DFT results

When the etch step *SnF + HF(g) → *SnF-F + H (on 1 O) (HF splitting its H-F bond; once the site has reacted with 1 HF) on SnO2(110) (rutile, P4_2/mnm, clean surface) (1.29 nm² surface cell) is calculated with r²SCAN+rVV10 (remark: sensitive to the slab's thickness), the Sn-F distance at the transition state (a bond that the reaction forms) is 2.62 Å and the fluorine–hydrogen separation in the transition state for the bond that breaks is 1.01 Å.